formula	space group	case	functional	result
CaAg6	I4/mmm	-	DFT (PBEsol)	ρph(300 K) along the most conductive axis 5.21 uOhm cm; resistivity anisotropy ρ_max/ρ_min 1.39; electron-phonon resistivity at 77 K in the Ziman approximation 1.16 uOhm cm; phonon-limited temperature coefficient of resistivity α (300 K) 0.346 % per K; electron mean free time in the Drude model at room temperature 21.2 fs; ħω_p (PBEsol) 6.33 eV
TaBeB	P6_3/mmc	-	DFT (PBEsol)	ρph(300 K) along the most conductive axis 9.56 uOhm cm; resistivity anisotropy ρ_max/ρ_min 1.06; electron-phonon resistivity at 77 K in the Ziman approximation 1.03 uOhm cm; phonon-limited temperature coefficient of resistivity α (300 K) 0.459 % per K; electron mean free time in the Drude model at room temperature 58.4 fs; ħω_p (PBEsol) 2.91 eV
ScCuAl4	P4/mmm	-	DFT (r2SCAN)	ρph(300 K) along the most conductive axis 9.30 uOhm cm; resistivity anisotropy ρ_max/ρ_min 3.00; r2SCAN electron-phonon resistivity at 77 K in the Ziman approximation 1.34 uOhm cm; r2SCAN relative temperature coefficient of the electron-phonon resistivity, d(ln ρ)/dT, at room temperature 0.391 % per K; Drude relaxation time at room temperature (r2SCAN) 18.7 fs; r2SCAN plasma frequency 4.68 eV
Fe2Ga	P-3m1	-	DFT (PBEsol)	ρph(300 K) along the most conductive axis 6.05 uOhm cm; average phonon-limited current spin polarization 73 %; magnitude of the mean phonon-limited current spin polarization 73 %; max. current spin polarization P_max over all directions (e–ph scattering only) 73 %
CaNiH3	Pm-3m	-	DFT (PBEsol)	ρph(300 K) along the most conductive axis 2.64 uOhm cm; resistivity anisotropy ρ_max/ρ_min 1.00; electron-phonon resistivity at 77 K in the Ziman approximation 0.14 uOhm cm; phonon-limited temperature coefficient of resistivity α (300 K) 0.762 % per K; electron mean free time in the Drude model at room temperature 67.6 fs; ħω_p (PBEsol) 5.24 eV
Ca4Sc3N5	Immm	-	DFT (r2SCAN)	ρph(300 K) along the most conductive axis 9.82 uOhm cm
Y3As2Se	Immm	-	DFT (PBEsol)	ρph(300 K) along the most conductive axis 15.79 uOhm cm; resistivity anisotropy ρ_max/ρ_min 1.07; electron-phonon resistivity at 77 K in the Ziman approximation 2.32 uOhm cm; phonon-limited temperature coefficient of resistivity α (300 K) 0.366 % per K; electron mean free time in the Drude model at room temperature 16.0 fs; ħω_p (PBEsol) 4.31 eV
Mo4N3	Imm2	-	DFT (r2SCAN)	ρph(300 K) along the most conductive axis 38.97 uOhm cm
MgZr3N4	I4/mmm	spin-orbit: if heavy	DFT (r2SCAN)	ρph(300 K) along the most conductive axis 17.32 uOhm cm; resistivity anisotropy ρ_max/ρ_min 2.04; r2SCAN Ziman electron-phonon resistivity at 77 K, SOC-corrected where applicable 1.63 uOhm cm; phonon-limited TCR at room temperature (r2SCAN, including any SOC correction) 0.446 % per K; Drude momentum relaxation time of electrons at room temperature in r2SCAN, with any spin-orbit coupling correction included 6.8 fs; unscreened free-carrier plasma energy (r2SCAN meta-GGA, any SOC correction included) 5.86 eV
Sc2AsSe	R-3m	-	DFT (PBEsol)	ρph(300 K) along the most conductive axis 16.97 uOhm cm; resistivity anisotropy ρ_max/ρ_min 1.17; electron-phonon resistivity at 77 K in the Ziman approximation 2.16 uOhm cm; phonon-limited temperature coefficient of resistivity α (300 K) 0.376 % per K; electron mean free time in the Drude model at room temperature 12.1 fs; ħω_p (PBEsol) 4.77 eV
ScZrN2	P4/nmm	spin-orbit: if heavy	DFT (r2SCAN)	ρph(300 K) along the most conductive axis 14.43 uOhm cm; resistivity anisotropy ρ_max/ρ_min 1.82; r2SCAN Ziman electron-phonon resistivity at 77 K, SOC-corrected where applicable 1.14 uOhm cm; phonon-limited TCR at room temperature (r2SCAN, including any SOC correction) 0.459 % per K; Drude momentum relaxation time of electrons at room temperature in r2SCAN, with any spin-orbit coupling correction included 8.3 fs; unscreened free-carrier plasma energy (r2SCAN meta-GGA, any SOC correction included) 5.89 eV
Na2AgAl4Si2	P4/nmm	spin-orbit: if heavy	DFT (r2SCAN)	ρph(300 K) along the most conductive axis 16.90 uOhm cm; resistivity anisotropy ρ_max/ρ_min 306.17; r2SCAN Ziman electron-phonon resistivity at 77 K, SOC-corrected where applicable 3.51 uOhm cm; phonon-limited TCR at room temperature (r2SCAN, including any SOC correction) 0.380 % per K; Drude momentum relaxation time of electrons at room temperature in r2SCAN, with any spin-orbit coupling correction included 19.0 fs; unscreened free-carrier plasma energy (r2SCAN meta-GGA, any SOC correction included) 3.19 eV
CsK8Br	R3m	-	DFT (r2SCAN)	ρph(300 K) along the most conductive axis 4.98 uOhm cm; resistivity anisotropy ρ_max/ρ_min 34.72; r2SCAN electron-phonon resistivity at 77 K in the Ziman approximation 1.73 uOhm cm; r2SCAN relative temperature coefficient of the electron-phonon resistivity, d(ln ρ)/dT, at room temperature 0.338 % per K; Drude relaxation time at room temperature (r2SCAN) 63.8 fs; r2SCAN plasma frequency 3.23 eV
TiFe6Co	I4/mmm	-	DFT (PBEsol)	ρph(300 K) along the most conductive axis 10.39 uOhm cm; average phonon-limited current spin polarization 6 %; magnitude of the mean phonon-limited current spin polarization 6 %; max. current spin polarization P_max over all directions (e–ph scattering only) 15 %
Ti5ReOs4	R-3m	-	DFT (PBEsol)	ρph(300 K) along the most conductive axis 4.81 uOhm cm; resistivity anisotropy ρ_max/ρ_min 1.07; electron-phonon resistivity at 77 K in the Ziman approximation 0.58 uOhm cm; phonon-limited temperature coefficient of resistivity α (300 K) 0.384 % per K; electron mean free time in the Drude model at room temperature 35.1 fs; ħω_p (PBEsol) 5.32 eV
Li2Zr2N3	R-3m	-	DFT (r2SCAN)	ρph(300 K) along the most conductive axis 115.04 uOhm cm; resistivity anisotropy ρ_max/ρ_min 18.14; r2SCAN electron-phonon resistivity at 77 K in the Ziman approximation 30.84 uOhm cm; r2SCAN relative temperature coefficient of the electron-phonon resistivity, d(ln ρ)/dT, at room temperature 0.366 % per K; Drude relaxation time at room temperature (r2SCAN) 1.9 fs; r2SCAN plasma frequency 3.93 eV